Computed values

r2SCAN shifted to the HSE06 gap with spin–orbit coupling gives Sb2TeS2 (R3m) a refractive index for 589 nm light polarised normal to the c axis of 5.70 and an index of refraction along c at a wavelength of 589 nm of 5.16.
r2SCAN predicts that K2Zn(NH2)4 (P21/c) has a mean net atomic charge of K from Bader analysis of 0.84 e, a mean net atomic charge of Zn from Bader analysis of 1.11 e, a mean net atomic charge of N from Bader analysis of -1.31 e and a mean net atomic charge of H from Bader analysis of 0.30 e.
r2SCAN+U predicts that AcFe3(BO3)4 (R32) has a calculated band gap Eg of 2.55 eV.
r2SCAN gives Cu5Ge (Cmmm) a volume-normalized absorption cross section of a small nanosphere in water (400–700 nm) of 24 μm²/μm³ and a volume-normalized absorption cross section of a small nanosphere in water (700–1350 nm) of 2.1 μm²/μm³.
r2SCAN predicts that LaSc2Pt2 (I4/mmm) has a volume-normalized absorption cross section of a small nanosphere in water (400–700 nm) of 24 μm²/μm³ and a volume-normalized absorption cross section of a small nanosphere in water (700–1350 nm) of 5.5 μm²/μm³.
r2SCAN+rVV10 predicts that SnSc4Te4 (C2/m) has an unscreened plasma energy of the conduction electrons of 1.53 eV, a lowest of the three principal unscreened plasma energies of 1.39 eV, a lowest-energy plasmon of 16.03 eV, a solar energy absorption of an opaque layer of 59 %, a fraction of daylight transmitted by a 10-nm-thick film of 37 % and a hyperbolic bandwidth of 0.00 eV.
r2SCAN predicts that Ga3IrCo2 (P4/mmm) has a density of states at the Fermi energy including spin-orbit interaction of 0.25 per eV per atom.
r2SCAN gives Au3NiHf2 (P4mm) a g(EF) of 0.22 per eV per atom.
r2SCAN+U+rVV10 gives CrCaKCl6 (P-31c) a magnitude of CQ(Ca) of 1.42 MHz, a maximum calcium nuclear quadrupole resonance (NQR) frequency of 0.305 MHz, a Vzz(Cr) of -0.138 ×10²¹ V/m², an EFG asymmetry parameter η at the Cr site of 0.00, a magnitude of CQ(Cr) of 0.501 MHz and a maximum chromium nuclear quadrupole resonance (NQR) frequency of 0.251 MHz.
r2SCAN predicts that Pt14VTa (P4/mmm) has a mean net atomic charge of Ta from Bader analysis of 1.89 e, a mean net atomic charge of V from Bader analysis of 1.45 e and a mean net atomic charge of Pt from Bader analysis of -0.24 e.
r2SCAN gives AlAuCa4 (P21/m) a volume-normalized absorption cross section of a small nanosphere in water (400–700 nm) of 43 μm²/μm³ and a volume-normalized absorption cross section of a small nanosphere in water (700–1350 nm) of 6.0 μm²/μm³.
r2SCAN gives AuSbAs2 (R3m) a mean net atomic charge of Au from Bader analysis of -0.41 e, a mean net atomic charge of Sb from Bader analysis of 0.51 e and a mean net atomic charge of As from Bader analysis of -0.05 e.
r2SCAN+U gives FeTlK2F6 (P21/c) a Vzz(Fe) of 0.60 ×10²¹ V/m² and an EFG asymmetry parameter η at the Fe site of 0.11.
r2SCAN+rVV10 gives ZnCeBa2S5 (Cmc21) an E_f of -2.01 eV per atom.
r2SCAN gives Zr6C4P (Cmcm) an ε′(633 nm) of 5.8 and a dielectric loss factor ε″ at 633 nm wavelength of 15.
r2SCAN predicts that Bi2IrRhZr2 (Pm) has a splitting of the top two valence bands of 0.00 eV.
r2SCAN predicts that 193Ir Mössbauer spectroscopy of Ir3Nb2MgSb3 (Cc) has a site-averaged isomer shift δIS (rel. to Ir metal) of 0.41 mm/s.
r2SCAN predicts that full-Heusler GaZrNi2 has a mass density of 8.30 g/cc.
r2SCAN gives Mn2Au3Zn (Cmmm) a g(EF) of 0.32 per eV per atom.
r2SCAN+rVV10 gives Rb2ThCl8 (C2/m) a Cl–Cl nearest-neighbor distance of 2.06 Å, a NN Th–Cl separation of 2.69 Å and a NN Rb–Cl separation of 3.18 Å.
r2SCAN gives InAu6Ca2 (P-3m1) a NN Au–In separation of 2.73 Å and a NN Ca–Au separation of 3.21 Å.
r2SCAN+U gives Na2GaMoF8 (Cmmm) a Curie-Weiss temperature θCW of 0.44 K.
r2SCAN gives Ru5FeNb6 (C2/m) a ⟨V_Bader⟩(Nb) of 13.6 Å3, a ⟨V_Bader⟩(Fe) of 13.6 Å3 and a ⟨V_Bader⟩(Ru) of 18.4 Å3.
r2SCAN predicts that SrLaMg2 (P4/mmm) has a magnitude of CQ(La) of 15.2 MHz and a maximum lanthanum nuclear quadrupole resonance (NQR) frequency of 3.25 MHz.
r2SCAN gives AlZn2Zr3 (Cmmm) an unscreened plasma energy of the conduction electrons of 3.18 eV, a lowest of the three principal unscreened plasma energies of 2.43 eV, a lowest-energy plasmon of 15.62 eV, a solar energy absorption of an opaque layer of 44 %, a fraction of daylight transmitted by a 10-nm-thick film of 19 % and a hyperbolic bandwidth of 0.00 eV.
r2SCAN gives La3NdO4Se3 (Amm2) a splitting of the top two valence bands of 0.00 eV.
r2SCAN+U predicts that MgMnV2O6 (Cm) has a NN V–O separation of 1.72 Å, a NN Mg–O separation of 1.96 Å and a NN Mn–O separation of 1.99 Å.
r2SCAN+U gives MoInMnF6 (P-31c) a Vzz(Mn) of 2.44 ×10²¹ V/m², an EFG asymmetry parameter η at the Mn site of 0.00, a magnitude of CQ(Mn) of 19.4 MHz, a maximum manganese nuclear quadrupole resonance (NQR) frequency of 5.83 MHz, a Vzz(In) of -1.79 ×10²¹ V/m² and an EFG asymmetry parameter η at the In site of 0.00.
r2SCAN+rVV10 gives Rb2NpS3 (C2/m) an energy separation to the next valence band of the same spin of 0.00 eV.
r2SCAN gives Ga10Mg2Ca (Fmmm) an intraband plasma frequency of 6.84 eV, a square root of the mean-square Fermi velocity of 9.54 ×10⁵ m/s, a resistivity–mean free path product (ρλ) of 10.8 ×10⁻¹⁶ Ω m², a minimum unscreened plasma frequency of 6.35 eV, a highest plasma frequency ωp in any direction of 7.11 eV and a ρλ product along the best axis of 10.3 ×10⁻¹⁶ Ω m².
HSE06 gives Fe2MgSbO6 (P1) a calculated band gap Eg of 1.45 eV.
r2SCAN+U gives MnAg2LiCl6 (P1) a saturation magnetisation μ_0M_s of 0.20 T.